Relaxed structures from a DFT study of these cases:
- an O vacancy with added 2 H near the interface of monoclinic HfO2(001) on amorphous SiO2
- an O vacancy near the interface of monoclinic HfO2(001) on amorphous SiO2

They can include metastable forms and reference structures, such as a clean host or a free molecule. Learned potentials proposed many of the starting structures, and made any amorphous part.

A periodic cell (H2Hf50O177Si39, charge -2), relaxed in r2SCAN:
268
Lattice="11.4649 0 0 0.1224 11.5557 0 0 0 26.6217" pbc="T T T"
O 0.517 4.082 0.039
O 3.442 11.312 0.049
O 10.5 1.83 0.079
O 2.869 8.639 0.083
O 7.925 8.832 0.108
O 1.147 6.73 0.171
O 6.145 4.171 0.266
O 2.762 2.293 0.47
O 9.642 5.31 0.515
O 0.576 9.316 0.497
O 7.431 0.213 0.672
O 5.438 6.979 0.816
Hf 5.636 11.39 0.756
Hf 3.519 6.788 0.993
Hf 9.988 9.025 0.974
Hf 0.778 2.237 1.215
Hf 7.743 4.506 1.221
Hf 9.111 0.804 1.394
Hf 4.729 3.203 1.377
Hf 0.127 5.59 1.581
Hf 2.431 10.103 1.554
O 1.193 0.319 1.739
O 3.591 4.886 1.714
Hf 6.813 7.99 1.697
O 8.31 2.705 1.752
O 5.824 9.689 1.873
O 10.628 7.363 1.981
O 5.491 1.459 2.339
O 10.132 10.696 2.365
O 0.914 3.78 2.525
O 7.755 6.165 2.453
O 3.304 8.368 2.563
O 10.816 1.759 2.713
O 8.618 8.678 2.71
O 3.906 10.993 2.7
O 6.292 4.032 2.792
O 1.701 6.285 2.774
O 3.554 2.872 3.204
O 10.342 5.133 3.221
O 8.222 0.626 3.297
O 1.254 9.754 3.251
Hf 0.216 0.021 3.638
O 5.955 7.608 3.555
Hf 7.142 2.313 3.684
Hf 2.62 4.618 3.691
Hf 9.476 6.979 3.712
Hf 4.872 9.343 3.845
Hf 3.989 1.05 4.011
Hf 10.86 3.359 4.149
Hf 1.753 7.944 4.113
Hf 8.686 10.328 4.079
Hf 6.334 5.684 4.187
O 6.675 10.226 4.292
O 1.926 0.828 4.352
O 4.326 5.413 4.433
O 8.854 3.079 4.472
O 11.206 7.562 4.549
O 5.866 1.374 4.998
O 10.577 10.561 5.015
O 1.308 3.634 5.078
O 8.241 5.931 5.092
O 3.573 8.203 5.115
O 11.141 1.478 5.311
O 4.264 10.853 5.27
O 6.607 3.803 5.366
O 2.051 6.056 5.385
O 8.921 8.417 5.371
O 3.584 2.062 5.879
O 10.5 4.38 5.948
O 1.359 8.964 5.909
H 5.565 9.045 5.913
O 8.294 11.233 5.931
O 5.97 6.555 6.072
Hf 1.598 1.719 6.266
Hf 8.478 4.069 6.337
Hf 10.856 8.616 6.341
Hf 6.271 10.803 6.26
Hf 3.923 6.346 6.365
Hf 9.895 0.409 6.687
Hf 5.321 2.719 6.692
Hf 3.172 9.638 6.696
Hf 0.782 5.048 6.777
Hf 7.68 7.395 6.814
O 2.135 11.426 6.993
O 8.953 2.228 7.09
O 4.356 4.517 7.099
O 11.327 6.847 7.222
O 6.191 1.006 7.624
O 10.874 10.273 7.609
O 1.652 3.33 7.687
O 4.007 7.926 7.735
O 8.563 5.664 7.75
O 0.094 1.275 7.922
O 4.836 10.449 7.862
O 7.018 3.623 7.967
O 2.441 5.891 8.019
O 9.362 8.174 8.037
O 8.828 0.081 8.506
O 4.297 2.44 8.518
O 2.035 9.299 8.473
O 11.149 4.68 8.6
O 6.679 7.058 8.664
Hf 1.091 11.09 8.838
Hf 7.887 1.86 8.879
Hf 3.337 4.192 8.957
Hf 5.675 8.811 8.975
Hf 10.239 6.496 9.065
Hf 4.726 0.565 9.239
Hf 0.159 2.863 9.347
Hf 9.333 9.84 9.346
Hf 7.119 5.209 9.401
Hf 2.494 7.553 9.416
O 2.694 0.296 9.586
O 9.624 2.415 9.846
O 5.118 4.919 9.813
O 7.39 9.425 9.841
O 0.545 7.053 9.905
O 6.603 0.839 10.222
O 11.245 10.086 10.153
O 2.012 3.159 10.27
O 4.389 7.679 10.316
O 8.979 5.325 10.357
O 5.047 10.334 10.393
O 0.457 0.956 10.527
O 7.316 3.296 10.512
O 2.85 5.552 10.636
O 9.726 7.835 10.746
O 4.32 1.614 11.028
O 2.143 8.769 11.099
O 8.961 10.931 11.117
O 11.243 3.838 11.237
Hf 2.341 1.149 11.496
O 6.754 6.181 11.51
Hf 9.2 3.606 11.556
Hf 4.747 5.93 11.595
Hf 0.162 8.208 11.687
Hf 7.049 10.28 11.732
Hf 6.127 2.146 11.76
H 5.855 8.726 11.809
Hf 10.746 11.49 11.79
Hf 3.991 9.393 11.863
Hf 1.547 4.542 11.983
O 3.053 11.082 12.277
O 5.043 3.883 12.427
Hf 8.473 7.04 12.436
O 1.466 6.787 12.559
O 8 8.889 12.681
O 11.077 9.804 12.674
O 9.647 1.607 12.785
O 2.55 2.864 12.804
O 7.196 0.624 12.883
O 7.621 3.036 13.016
O 4 7.599 12.985
O 0.698 0.623 13.146
O 9.377 4.916 13.072
O 5.42 10.542 13.145
O 10.523 7.045 13.242
O 3.282 5.284 13.296
Si 3.989 3.204 13.49
O 4.8 1.67 13.564
Si 8.25 1.662 13.612
Si 2.714 6.79 13.58
O 0.494 4.706 13.658
Si 10.619 5.526 13.936
Si 4.983 0.139 14.226
O 1.608 9.79 14.261
O 8.059 6.809 14.418
Si 0.783 11.229 14.435
O 3.906 3.498 15.045
O 10.725 10.941 14.993
O 2.3 7.351 15.057
O 3.825 11.228 15.053
O 8.195 1.657 15.249
O 6.067 0.287 15.415
O 10.423 5.316 15.548
Si 1.637 8.762 15.518
O 8.963 9.016 15.621
O 1.375 0.33 15.774
Si 8.218 7.572 15.801
O 0.096 8.623 15.986
Si 10.351 9.721 15.996
Si 6.889 1.403 16.215
Si 2.836 11.134 16.3
O 6.03 2.778 16.451
Si 4.617 3.588 16.468
O 6.76 7.8 16.45
O 2.512 9.563 16.645
O 4.768 5.17 16.766
O 9.006 6.796 17.024
Si 10.256 5.78 17.078
O 3.546 2.968 17.503
O 10.251 10.333 17.481
O 3.333 0.31 17.596
O 0.142 6.522 17.582
O 7.219 0.79 17.683
O 4.557 7.718 17.676
Si 6.074 8.318 17.793
O 6.326 9.905 17.849
Si 4.199 6.15 17.924
O 2.621 5.973 18.13
O 10.036 4.619 18.24
Si 3.064 1.708 18.37
O 1.492 1.789 18.716
Si 7.043 11.091 18.687
Si 1.2 6.349 18.777
Si 10.077 10.592 19.045
O 6.632 7.726 19.214
O 4.981 5.662 19.253
O 10.758 0.382 19.433
O 8.479 10.696 19.353
O 1.336 7.713 19.617
O 3.974 1.738 19.691
Si 10.715 4.37 19.72
O 0.663 5.169 19.747
O 5.959 11.397 19.849
Si 0.389 1.48 19.864
O 10.76 9.391 19.902
O 11.005 2.828 20.071
Si 6.131 6.446 20.065
O 7.381 5.476 20.326
O 1.835 10.125 20.439
Si 0.737 8.919 20.482
Si 4.831 0.795 20.673
O 9.793 4.892 20.947
O 1.202 0.996 21.202
O 5.848 1.728 21.5
O 5.447 6.83 21.492
O 3.821 11.54 21.543
Si 8.321 5.041 21.568
Si 2.215 11.23 21.579
O 5.208 4.202 21.975
O 0.559 8.479 22.034
O 7.741 3.617 22.151
Si 6.24 3.015 22.376
Si 5.018 5.702 22.576
O 8.28 6.222 22.699
O 1.73 10.598 23.01
O 3.529 5.842 23.116
Si 0.744 9.331 23.401
O 6.056 2.486 23.899
O 5.997 5.818 23.855
O 10.765 9.822 23.909
Si 7.374 6.619 24.009
O 10.108 0.701 24.305
O 7.069 8.175 24.268
O 11.238 2.979 24.395
O 1.694 4.695 24.358
O 8.264 10.398 24.481
O 3.533 1.432 24.562
Si 3.205 5.188 24.581
O 1.328 8.407 24.583
O 10.684 5.491 24.736
Si 9.792 10.761 24.783
Si 4.802 2.432 24.907
O 4.129 3.892 24.911
Si 0.316 4.357 25.058
Si 11.09 1.599 25.183
O 8.132 6.029 25.314
Si 7.248 9.428 25.315
O 1.123 1.033 25.602
O 3.45 6.234 25.723
O 5.925 10.221 25.729
Si 9.682 6.225 25.771
Si 2.749 1.08 25.947
O 10.127 7.739 25.968
Si 1.369 8.221 26.19
O 5.211 1.831 26.366
O 9.965 10.762 26.392

A periodic cell (H2Hf50O177Si39, charge -3, net moment 1 μB), relaxed in r2SCAN:
268
Lattice="11.4649 0 0 0.1224 11.5557 0 0 0 26.6217" pbc="T T T"
O 0.522 4.071 0.029
O 3.463 11.313 0.05
O 10.509 1.811 0.072
O 2.87 8.636 0.059
O 7.949 8.835 0.104
O 1.153 6.72 0.162
O 6.171 4.179 0.266
O 2.761 2.293 0.457
O 9.656 5.296 0.5
O 0.582 9.31 0.484
O 7.445 0.262 0.569
O 5.446 7.076 0.707
Hf 5.669 11.411 0.748
Hf 3.551 6.796 0.972
Hf 9.998 9.019 0.983
Hf 0.78 2.227 1.215
Hf 7.773 4.487 1.227
Hf 9.108 0.782 1.385
Hf 4.754 3.202 1.385
Hf 2.424 10.096 1.539
Hf 0.144 5.581 1.58
O 1.205 0.312 1.727
O 3.641 4.901 1.714
Hf 6.834 7.976 1.69
O 8.333 2.684 1.766
O 5.957 9.763 1.939
O 10.643 7.354 1.968
O 5.492 1.44 2.322
O 10.134 10.688 2.343
O 7.755 6.167 2.414
O 0.929 3.768 2.516
O 3.316 8.366 2.535
O 10.818 1.741 2.708
O 8.633 8.66 2.723
O 3.912 10.97 2.702
O 6.309 4.005 2.787
O 1.714 6.273 2.772
O 8.117 0.54 3.237
O 3.569 2.855 3.197
O 10.342 5.119 3.193
O 1.263 9.739 3.231
O 5.874 7.56 3.457
Hf 0.224 0.008 3.636
Hf 7.156 2.298 3.696
Hf 2.643 4.615 3.694
Hf 9.514 6.978 3.723
Hf 4.878 9.364 3.779
Hf 3.997 1.04 4.036
Hf 10.878 3.358 4.149
Hf 1.792 7.934 4.126
Hf 8.666 10.308 4.12
Hf 6.339 5.686 4.173
O 1.947 0.792 4.355
O 4.34 5.376 4.442
O 8.876 3.034 4.472
O 11.248 7.543 4.542
O 6.703 9.902 4.562
O 5.862 1.373 4.987
O 8.253 5.935 5.044
O 10.557 10.578 4.974
O 1.334 3.644 5.065
O 3.667 8.238 5.122
O 11.168 1.492 5.299
O 4.378 10.751 5.285
O 6.63 3.802 5.355
O 2.089 6.082 5.382
O 8.995 8.412 5.395
O 3.591 2.037 5.88
O 10.521 4.41 5.911
O 1.373 8.97 5.87
O 8.296 11.361 5.882
O 5.982 6.587 6.009
Hf 1.6 1.721 6.28
Hf 8.493 4.096 6.328
Hf 3.949 6.362 6.379
Hf 10.887 8.614 6.371
Hf 6.343 10.833 6.455
Hf 9.903 0.457 6.682
Hf 5.325 2.738 6.691
Hf 3.14 9.656 6.722
Hf 0.807 5.057 6.78
Hf 7.699 7.422 6.831
H 6.011 8.908 6.79
O 2.07 11.421 6.968
O 8.998 2.298 7.115
O 4.376 4.532 7.095
O 11.387 6.853 7.229
O 10.868 10.316 7.531
O 6.228 1.079 7.634
O 1.674 3.333 7.674
O 8.595 5.702 7.703
O 3.963 7.939 7.747
O 0.09 1.303 7.92
O 4.61 10.598 7.867
O 7.029 3.673 7.95
O 2.458 5.885 8.031
O 9.453 8.151 8.101
O 8.832 0.159 8.49
O 4.309 2.46 8.512
O 1.966 9.294 8.47
O 11.163 4.678 8.569
O 6.643 7.074 8.575
Hf 5.786 8.956 8.808
Hf 1.046 11.09 8.844
Hf 7.88 1.923 8.893
Hf 3.353 4.206 8.97
Hf 10.284 6.498 9.098
Hf 4.73 0.578 9.267
Hf 0.154 2.872 9.344
Hf 9.135 9.878 9.286
Hf 7.138 5.258 9.363
Hf 2.53 7.579 9.427
O 2.667 0.309 9.594
O 5.136 4.973 9.785
O 9.626 2.418 9.876
O 0.58 7.037 9.94
O 7.406 9.204 10.072
O 11.124 10.126 10.076
O 6.598 0.922 10.227
O 1.999 3.186 10.257
O 8.998 5.283 10.27
O 4.408 7.734 10.343
O 5.124 10.342 10.414
O 0.441 0.976 10.523
O 7.303 3.356 10.509
O 2.882 5.561 10.66
O 9.772 7.717 10.872
O 4.293 1.655 11.029
O 2.136 8.778 11.107
O 8.885 10.96 11.101
O 11.233 3.874 11.22
Hf 2.327 1.159 11.498
Hf 9.181 3.638 11.54
Hf 4.801 6.027 11.537
O 6.812 6.233 11.48
Hf 0.175 8.181 11.727
Hf 10.696 11.495 11.724
Hf 6.094 2.2 11.769
Hf 7.041 10.255 11.826
Hf 4.005 9.4 11.853
Hf 1.524 4.558 11.963
H 5.833 8.717 11.974
O 3.043 11.085 12.25
O 5.051 3.974 12.409
Hf 8.48 7.094 12.488
O 1.484 6.752 12.581
O 11.086 9.828 12.624
O 9.63 1.614 12.78
O 2.538 2.905 12.786
O 8.032 8.94 12.842
O 7.161 0.662 12.901
O 7.631 3.078 13.013
O 9.384 5.004 13.02
O 3.987 7.572 13.001
O 0.659 0.602 13.128
O 5.374 10.599 13.18
O 3.265 5.223 13.379
O 10.558 7.101 13.382
O 4.811 1.785 13.54
Si 3.941 3.392 13.481
Si 8.235 1.689 13.603
Si 2.724 6.751 13.611
O 0.472 4.696 13.658
Si 10.616 5.54 13.953
Si 4.941 0.259 14.197
O 1.584 9.741 14.225
Si 0.714 11.164 14.38
O 8.04 6.766 14.469
O 10.66 10.851 14.946
O 3.722 11.453 14.987
O 3.885 3.486 15.076
O 2.307 7.328 15.083
O 8.166 1.682 15.246
O 5.994 0.343 15.431
Si 1.676 8.763 15.517
O 10.387 5.244 15.557
O 8.999 8.92 15.743
O 1.248 0.248 15.771
Si 8.206 7.501 15.859
Si 10.367 9.69 16.034
O 0.167 8.655 16.088
Si 6.862 1.436 16.211
Si 2.789 11.19 16.247
O 6.029 2.82 16.491
Si 4.605 3.611 16.483
O 6.746 7.77 16.491
O 2.621 9.589 16.566
O 4.754 5.199 16.769
Si 10.225 5.693 17.089
O 8.947 6.672 17.08
O 3.543 3.013 17.546
O 10.262 10.388 17.485
O 3.259 0.355 17.567
O 0.102 6.466 17.577
O 7.207 0.805 17.674
O 4.533 7.74 17.702
Si 6.055 8.329 17.809
O 6.325 9.914 17.839
Si 4.179 6.168 17.928
O 2.601 5.984 18.129
O 10.046 4.53 18.258
Si 3.035 1.736 18.372
O 1.467 1.84 18.742
Si 7.037 11.105 18.672
Si 1.171 6.337 18.765
Si 10.071 10.62 19.049
O 6.606 7.753 19.242
O 4.958 5.68 19.262
O 8.471 10.716 19.349
O 10.75 0.402 19.465
O 1.29 7.715 19.585
O 3.944 1.717 19.695
Si 10.717 4.352 19.748
O 0.658 5.164 19.759
O 5.952 11.398 19.838
Si 0.389 1.489 19.9
O 10.742 9.412 19.907
Si 6.113 6.459 20.072
O 11.01 2.829 20.168
O 7.364 5.484 20.32
O 1.831 10.111 20.432
Si 0.718 8.918 20.47
Si 4.821 0.785 20.666
O 9.78 4.912 20.947
O 1.22 0.98 21.215
O 5.833 1.729 21.488
O 5.439 6.835 21.505
O 3.829 11.512 21.544
Si 8.305 5.047 21.56
Si 2.223 11.206 21.579
O 5.203 4.204 21.973
O 0.551 8.463 22.018
O 7.732 3.616 22.133
Si 6.232 3.013 22.365
Si 5.012 5.701 22.582
O 8.264 6.223 22.692
O 1.735 10.568 23.005
O 3.52 5.839 23.108
Si 0.736 9.309 23.391
O 6.058 2.479 23.887
O 5.992 5.813 23.861
O 10.758 9.807 23.888
Si 7.369 6.615 24.014
O 10.116 0.684 24.294
O 1.69 4.669 24.338
O 7.067 8.17 24.269
O 11.235 2.961 24.391
O 8.261 10.39 24.472
O 3.542 1.423 24.557
Si 3.194 5.175 24.569
O 1.319 8.383 24.57
O 10.689 5.479 24.723
Si 9.792 10.747 24.774
Si 4.806 2.43 24.899
O 4.133 3.889 24.886
Si 0.314 4.34 25.051
Si 11.098 1.578 25.178
O 8.143 6.024 25.304
Si 7.253 9.42 25.32
O 1.133 1.01 25.582
O 3.436 6.216 25.711
O 5.924 10.196 25.741
Si 9.694 6.219 25.764
Si 2.755 1.075 25.945
O 10.14 7.731 25.958
Si 1.368 8.207 26.18
O 5.218 1.845 26.359
O 9.976 10.744 26.377

A periodic cell (H2Hf50O177Si39, charge -4), relaxed in r2SCAN:
268
Lattice="11.4649 0 0 0.1224 11.5557 0 0 0 26.6217" pbc="T T T"
O 0.534 4.066 0.049
O 3.489 11.302 0.047
O 10.564 1.785 0.088
O 2.91 8.614 0.086
O 7.941 8.821 0.069
O 1.175 6.712 0.16
O 6.232 4.162 0.28
O 2.791 2.287 0.439
O 9.665 5.311 0.478
O 0.624 9.309 0.492
O 7.488 0.195 0.608
Hf 5.704 11.395 0.726
O 5.453 6.974 0.848
Hf 3.543 6.77 1.036
Hf 10.031 9.043 0.997
Hf 0.824 2.222 1.242
Hf 7.817 4.473 1.266
Hf 9.158 0.748 1.417
Hf 4.818 3.184 1.403
Hf 0.165 5.577 1.579
Hf 2.454 10.1 1.559
O 1.261 0.323 1.747
O 3.657 4.853 1.725
Hf 6.854 8 1.689
O 8.383 2.665 1.777
O 5.806 9.684 1.812
O 10.671 7.357 1.965
O 5.523 1.415 2.309
O 10.321 10.702 2.252
O 7.781 6.183 2.405
O 0.968 3.777 2.527
O 3.328 8.352 2.568
O 10.864 1.756 2.725
O 8.647 8.715 2.71
O 3.888 10.977 2.738
O 6.368 3.978 2.815
O 1.763 6.271 2.756
O 3.599 2.843 3.209
O 10.363 5.102 3.167
O 8.275 0.528 3.255
O 1.288 9.74 3.26
O 6.034 7.666 3.563
Hf 0.315 11.54 3.642
Hf 7.242 2.226 3.711
Hf 2.679 4.6 3.693
Hf 9.526 6.971 3.7
Hf 4.882 9.376 3.805
Hf 4.014 1.025 4.047
Hf 1.806 7.933 4.128
Hf 10.889 3.362 4.157
Hf 6.402 5.693 4.192
O 6.523 10.457 4.209
Hf 8.524 10.215 4.346
O 1.936 0.807 4.372
O 4.369 5.433 4.419
O 8.906 3.028 4.518
O 11.287 7.524 4.548
O 5.841 1.461 4.993
O 8.315 5.832 4.952
O 10.53 10.573 5.039
O 1.347 3.65 5.072
O 3.649 8.238 5.144
O 11.165 1.498 5.316
O 9.048 8.326 5.319
O 4.294 10.785 5.329
O 6.642 3.844 5.393
O 2.108 6.082 5.386
O 8.136 0.094 5.848
O 3.591 2.059 5.9
O 10.549 4.447 5.919
O 1.39 8.993 5.898
O 6.023 6.59 6.048
H 5.971 8.931 5.971
Hf 1.615 1.743 6.258
Hf 8.5 4.192 6.345
Hf 10.888 8.65 6.335
Hf 6.369 10.781 6.327
Hf 3.996 6.389 6.354
Hf 9.891 0.508 6.687
Hf 5.353 2.751 6.677
Hf 3.164 9.672 6.722
Hf 0.81 5.103 6.766
Hf 7.483 7.926 6.785
O 2.131 11.451 7.009
O 4.348 4.542 7.073
O 9.064 2.38 7.205
O 11.372 6.915 7.257
O 10.876 10.34 7.586
O 6.23 1.081 7.669
O 1.655 3.386 7.673
O 8.634 5.679 7.788
O 3.999 7.969 7.76
O 0.114 1.332 7.923
O 4.81 10.519 7.915
O 7 3.688 7.954
O 2.453 5.94 8.027
O 9.35 8.257 8.038
O 8.812 0.15 8.506
O 4.301 2.489 8.524
O 1.997 9.328 8.493
O 11.168 4.755 8.602
O 6.693 7.174 8.658
Hf 1.078 11.137 8.83
Hf 7.88 1.948 8.875
Hf 3.348 4.241 8.934
Hf 10.212 6.566 9.033
Hf 5.657 8.899 9.022
Hf 4.732 0.625 9.248
Hf 0.145 2.93 9.315
Hf 7.16 5.313 9.304
Hf 9.277 9.91 9.34
Hf 2.482 7.587 9.414
O 2.691 0.334 9.6
O 5.137 5.037 9.748
O 7.375 9.459 9.948
O 9.632 2.39 9.957
O 0.533 7.122 9.959
O 11.193 10.193 10.147
O 1.989 3.223 10.242
O 6.6 0.917 10.25
O 4.364 7.76 10.347
O 8.978 5.41 10.36
O 0.475 1.059 10.488
O 7.317 3.393 10.492
O 5.047 10.413 10.47
O 2.864 5.591 10.626
O 9.746 7.913 10.809
O 4.301 1.682 11.033
O 2.13 8.825 11.115
O 11.22 3.914 11.215
O 8.927 10.995 11.153
Hf 2.335 1.198 11.498
Hf 9.17 3.708 11.542
Hf 4.796 6.015 11.526
O 6.779 6.306 11.513
Hf 10.571 0.165 11.685
Hf 6.106 2.242 11.748
Hf 0.199 8.28 11.715
Hf 7.029 10.352 11.796
Hf 1.519 4.586 11.922
H 5.83 8.793 11.913
Hf 3.971 9.443 11.907
O 3.015 11.125 12.284
O 5.054 4.005 12.361
Hf 8.48 7.133 12.446
O 1.489 6.784 12.535
O 11.177 10.03 12.663
O 9.62 1.712 12.832
O 2.541 2.932 12.772
O 7.994 8.97 12.771
O 7.166 0.717 12.909
O 7.605 3.144 13.018
O 3.992 7.589 12.997
O 0.615 0.603 13.103
O 9.402 5.036 13.056
O 5.361 10.648 13.197
O 3.282 5.237 13.3
O 10.569 7.161 13.314
Si 3.947 3.435 13.449
O 4.844 1.856 13.528
Si 8.208 1.765 13.627
O 0.501 4.752 13.642
Si 2.724 6.75 13.573
Si 10.653 5.606 13.932
O 1.558 9.464 14.05
Si 0.529 10.848 14.082
Si 4.916 0.327 14.186
O 8.021 6.809 14.426
O 3.524 0.095 14.923
O 10.528 10.614 14.889
O 3.911 3.574 15.04
O 2.328 7.196 15.088
O 8.112 1.744 15.267
O 5.955 0.36 15.436
Si 1.73 8.667 15.455
O 1.207 11.487 15.548
O 10.47 5.373 15.55
Si 8.138 7.387 15.892
O 9.07 8.711 15.995
O 0.269 8.605 16.139
Si 10.414 9.576 16.101
Si 2.672 11.157 16.079
Si 6.817 1.445 16.232
O 2.766 9.54 16.353
O 5.96 2.806 16.547
Si 4.541 3.604 16.492
O 6.67 7.746 16.461
O 4.697 5.173 16.856
Si 10.138 5.634 17.098
O 8.709 6.372 17.067
O 3.001 0.312 17.462
O 3.416 2.961 17.461
O 10.364 10.369 17.511
O 7.186 0.781 17.672
O 11.318 6.559 17.731
O 4.443 7.74 17.663
Si 5.969 8.316 17.772
O 6.27 9.899 17.806
Si 4.044 6.187 17.931
O 2.447 6.017 18.014
O 10.083 4.381 18.182
Si 2.916 1.682 18.292
Si 7.019 11.062 18.649
O 1.382 1.857 18.764
Si 1.062 6.351 18.77
Si 10.073 10.582 19.061
O 6.499 7.742 19.212
O 4.739 5.758 19.332
O 8.459 10.642 19.29
O 10.695 0.383 19.525
O 3.912 1.603 19.55
O 1.287 7.695 19.617
Si 10.684 4.303 19.712
O 0.623 5.124 19.738
O 5.967 11.358 19.844
Si 0.339 1.473 19.942
O 10.728 9.384 19.948
Si 5.987 6.473 20.07
O 10.96 2.809 20.237
O 7.226 5.464 20.256
O 1.814 10.107 20.428
Si 0.715 8.903 20.497
Si 4.796 0.768 20.598
O 9.682 4.934 20.813
O 1.205 0.968 21.232
O 5.761 1.788 21.38
Si 8.223 5.056 21.468
O 5.406 6.868 21.534
O 3.821 11.518 21.511
Si 2.22 11.198 21.578
O 5.158 4.234 21.977
O 0.588 8.437 22.04
O 7.684 3.621 22.059
Si 6.184 3.024 22.315
Si 4.997 5.725 22.613
O 8.222 6.239 22.589
O 1.77 10.552 23.004
O 3.517 5.873 23.164
Si 0.771 9.297 23.407
O 6.047 2.438 23.818
O 6.016 5.815 23.858
O 10.786 9.804 23.857
Si 7.394 6.631 23.959
O 7.078 8.182 24.22
O 10.147 0.68 24.287
O 11.253 2.953 24.412
O 1.733 4.623 24.375
O 8.292 10.381 24.424
O 3.564 1.413 24.553
Si 3.224 5.162 24.614
O 1.361 8.387 24.587
O 10.747 5.489 24.722
Si 9.816 10.738 24.749
Si 4.832 2.412 24.885
O 4.191 3.884 24.868
Si 0.34 4.329 25.072
Si 11.131 1.56 25.191
O 8.208 6.041 25.212
Si 7.274 9.428 25.284
O 1.166 0.975 25.552
Si 9.731 6.238 25.745
O 5.954 10.235 25.667
O 3.474 6.186 25.765
Si 2.777 1.06 25.943
O 10.176 7.748 25.95
Si 1.408 8.205 26.2
O 5.268 1.841 26.339
O 9.996 10.717 26.341
